According to r²SCAN+U, orthorhombic Ba₂Ti₂O₅ [Pmmm] has an interband ε2 at 0.5 eV of 0.11, an interband ε2 at 0.75 eV of 0.80, an interband ε2 at 1 eV of 6.1, an interband ε2 at 1.25 eV of 2.4, an interband ε2 at 1.5 eV of 1.4 and an interband ε2 at 2 eV of 0.79.
According to r2SCAN, Hf2FeAu [P4/mmm] has an interband ε2 at 0.5 eV of 66, an interband ε2 at 0.75 eV of 45, an interband ε2 at 1 eV of 30, an interband ε2 at 1.25 eV of 20, an interband ε2 at 1.5 eV of 18 and an interband ε2 at 2 eV of 13.
According to r2SCAN, orthorhombic HfZrZn₂Al [Amm2] has an interband ε2 at 0.5 eV of 51, an interband ε2 at 0.75 eV of 49, an interband ε2 at 1 eV of 42, an interband ε2 at 1.25 eV of 28, an interband ε2 at 1.5 eV of 23 and an interband ε2 at 2 eV of 18.
According to r2SCAN, cubic Hf₆AuSn [Pm3̄] has an interband ε2 at 0.5 eV of 88, an interband ε2 at 0.75 eV of 74, an interband ε2 at 1 eV of 50, an interband ε2 at 1.25 eV of 41, an interband ε2 at 1.5 eV of 43 and an interband ε2 at 2 eV of 24.
At the r2SCAN level, Mg4ZnGa3 [P4/mmm] shows an interband ε2 at 3 eV of 19 and an interband ε2 at 5 eV of 1.7.
According to r2SCAN, orthorhombic BaSrAuGeSi₂ [Fmmm] has an interband ε2 at 3 eV of 12 and an interband ε2 at 5 eV of 6.8.
According to r2SCAN, tetragonal Zr₃Ru₂Zn [P4/mmm] has an interband ε2 at 3 eV of 15 and an interband ε2 at 5 eV of 12.
According to r2SCAN, cubic MnCoCuGa [F4̄3m] has an interband ε2 at 0.5 eV of 9.0, an interband ε2 at 0.75 eV of 18, an interband ε2 at 1 eV of 15, an interband ε2 at 1.25 eV of 10, an interband ε2 at 1.5 eV of 15 and an interband ε2 at 2 eV of 12.
At the r2SCAN level, orthorhombic BaNiSi₃ [Cmcm] shows an interband ε2 at 0.5 eV of 62, an interband ε2 at 0.75 eV of 42, an interband ε2 at 1 eV of 32, an interband ε2 at 1.25 eV of 26, an interband ε2 at 1.5 eV of 21 and an interband ε2 at 2 eV of 17.
At the r2SCAN level, monoclinic Sc₆SnAs₂S₃ [C2/m] shows an interband ε2 at 3 eV of 8.3 and an interband ε2 at 5 eV of 7.7.
According to r2SCAN, Sr2Pt4Sn3Bi [P-4m2] has an interband ε2 at 0.5 eV of 62, an interband ε2 at 0.75 eV of 53, an interband ε2 at 1 eV of 40, an interband ε2 at 1.25 eV of 29, an interband ε2 at 1.5 eV of 19 and an interband ε2 at 2 eV of 13.
According to r2SCAN, rhombohedral Sc₄PdPtCu₂ [R3̄m] has an interband ε2 at 0.5 eV of 84, an interband ε2 at 0.75 eV of 32, an interband ε2 at 1 eV of 17, an interband ε2 at 1.25 eV of 9.1, an interband ε2 at 1.5 eV of 5.9 and an interband ε2 at 2 eV of 5.5.